Task: estimate the one-shot HSE06 on r2SCAN+rVV10 orbitals and geometries result for an m-ZrO<sub>2</sub> (-111) slab in vacuum (P21/c, 6 cation layers) (2 substitutional Sc (Zr site, second cation layer) and 1 V_O per 44 Å² supercell, clean slab) (remark: not checked against measurements; includes a move of the O vacancy to the surface).
Answer: solution energy (taking up bixbyite Sc2O3 and giving off monoclinic ZrO2) 0.432 eV per Sc

Task: estimate the optB88-vdW//rev-vdW-DF2 result for the net reaction WOCl<sub>4</sub> (gas) + 2 H<sub>2</sub>O (gas) ⟶ W (solid) + 3/2 O<sub>2</sub> (gas) + 4 HCl (gas) (remark: this method missed its lab check, putting depositions too far uphill).
Answer: electronic reaction energy 8.87 eV, reaction free energy with each gas at 1 bar (200 °C) 6.91 eV, reaction free energy with each gas at 1 bar (300 °C) 6.59 eV and reaction free energy with each gas at 1 bar (400 °C) 6.26 eV

Q: What does r2SCAN+rVV10 give for the reaction H2O(g) → O(surface) + H2(g) on O-covered Ag(111) at a coverage of 6.9 O atoms/nm², starting from the clean surface (0.86 nm² supercell) (remark: this method missed its lab check; a rebuilt layer, which a real surface needn't reach)?
A: The mean reaction energy (from zero up to this coverage) is 1.89 eV.

Task: estimate the LDA on r2SCAN+rVV10 geometries result for a shorted parallel-plate capacitor made of (0001)-oriented WZ ZnO and (111)-oriented, carbon-terminated TiC electrodes (8-cation-layer monodomain film, abrupt interfaces, NaCl-type TiC strained to match) (remark: not checked against measurements; the electrode is strained by up to 5.7%; an electrode reconstructed; sensitive to the k-mesh; a band edge is near the Fermi level in r2SCAN+rVV10, so carriers may spill into the film).
Answer: out-of-plane electric field in the film (negative if it opposes the polarization) 4.4 MV/cm

Q: What does RPBE on rescaled r2SCAN geometries give for one oxygen atom introduced into the amorphous Ni<sub>55</sub>W<sub>45</sub> structure (averaged over models, preferred site half filled, in equilibrium with ³O<sub>2</sub> as an ideal gas) (remark: not checked against measurements; the glass itself settled at a site, which makes this unsure; a cell of the glass isn't fully settled; a most stable site has a host atom moved to another place, and a lower one may have been missed; a learned potential made the glass)?
A: The log10 of the gas pressure in bar (25 °C) is -51.3, the log10 of the gas pressure in bar (100 °C) is -39.1 and the log10 of the gas pressure in bar (400 °C) is -17.6.

Q: What does r2SCAN+rVV10//rev-vdW-DF2 give for MoO<sub>2</sub>F<sub>2</sub> (g) + 3 CH<sub>3</sub>OH (g) = Mo (s) + 3 HCHO (g) + 2 H<sub>2</sub>O (g) + 2 HF (g) (remark: this method missed its lab check, putting depositions too far uphill)?
A: The electronic reaction energy is 4.23 eV, the reaction free energy with each gas at 1 bar (200 °C) is 1.99 eV, the reaction free energy with each gas at 1 bar (300 °C) is 1.59 eV and the reaction free energy with each gas at 1 bar (400 °C) is 1.19 eV.

Task: estimate the harmonic transition-state theory on RPBE//rev-vdW-DF2 result for the surface reaction cyclo[CCCH<sub>2</sub>CH<sub>2</sub>CH(O)CCHCH](a) → CHCHCCH(O)CH<sub>2</sub>CH<sub>2</sub>CC(a) on the Ir(100) facet.
Answer: log10 of the forward rate constant in s⁻¹ (200 °C) 5.1, log10 of the forward rate constant in s⁻¹ (300 °C) 6.6, log10 of the forward rate constant in s⁻¹ (400 °C) 7.6 and log10 of the backward rate constant in s⁻¹ (300 °C) -1.6

Task: estimate the r2SCAN+rVV10 result for oxygen-deficient ferroelectric o-phase Hf<sub>0.5</sub>Zr<sub>0.5</sub>O<sub>2</sub> (Pca2_1), uncompensated, O-site vacancy fraction 1.56% ((111)-oriented film at -2% epitaxial strain, biaxial, one Hf<sub>16</sub>Zr<sub>16</sub>O<sub>63</sub> special quasirandom structure, uniform switching in which polar layers become spacers and vice versa).
Answer: volume per cation site (at the transition state) 33.24 Å³ and computed band gap (at the transition state) 1.60 eV

Task: estimate the result of a mean-field microkinetic model on RPBE//rev-vdW-DF2 (worse than guessing on published processes) for thermal ALD of TiSi<sub>2</sub> by sequential Ti(CH<sub>3</sub>)Cl<sub>3</sub> and then SiH<sub>2</sub>I<sub>2</sub> exposures on Si/Ti-terminated C54-type TiSi<sub>2</sub>(131) (axes ordered a < b < c) (doses: 10 Pa for 2 s then 100 Pa for 10 s, with 5 s purges) (remark: this model missed its lab check; growth from the precursor alone may be false; the model has no sink for the precursor's carbon, so any that stays limits growth; saturation is unsure, as dense layers rebuild the surface; no growth of TiSi2, with solid C favoured; that may be false, as this functional puts deposition too far uphill).
Answer: net Si growth per cycle (100 °C) 0.00 atoms/nm², net Ti growth per cycle (100 °C) 0.00 atoms/nm², net Si growth per cycle (200 °C) 0.0077 atoms/nm² and net Ti growth per cycle (200 °C) 0.00 atoms/nm²

Task: estimate the r2SCAN+rVV10 result for the band of the umbrella of CH3 bonded to O (2 modes per cell) at the reacting site after the step O-H* + O-Hf(OMe)3* → (O)2Hf(OMe)2* + MeOH (earlier: Hf(OMe)4 monomer binds at O-H and loses OMe as MeOH) on amorphous SiO<sub>2</sub> slab bearing 4.1 OH per square nanometer of surface (1.5 nm² surface cell) (remark: not checked against measurements; one small patch, and a learned potential made the glass; the product may have lower forms).
Answer: infrared intensity (per cell, field normal to the surface) 1.6 km/mol

Q: What does ωB97M-V/SMD//B3LYP-D4 give for the aqueous cleavage of the Si-O bond of the silicon oxynitride cluster model Si(NH<sub>2</sub>)(OH)<sub>2</sub>-OSiH<sub>3</sub> by HF<sub>2</sub>⁻ with NH<sub>4</sub>⁺ (with 3 extra water molecules treated explicitly, 1 mol L⁻¹ preassembled etchant, via an associative pathway) (remark: this method missed its lab check)?
A: The Gibbs energy of the product complex relative to the separated reactants (25 °C) is -21.1 kJ/mol.

Q: What does harmonic transition-state theory on rev-vdW-DF2 give for the reaction Cu(Me-amd)* → Cu* + Me-amd* on Al/Cu-terminated θ-CuAl2(101) (Me-amd: N,N'-dimethylacetamidinate) (remark: this method missed its lab check on barriers)?
A: The log10 of the forward rate constant in s⁻¹ (200 °C) is 8.1, the log10 of the forward rate constant in s⁻¹ (300 °C) is 8.8, the log10 of the forward rate constant in s⁻¹ (400 °C) is 9.3, the log10 of the backward rate constant in s⁻¹ (300 °C, per site at unit coverages) is 10.0 and the log10 of the reaction probability per collision from the gas (300 °C) is 0.0.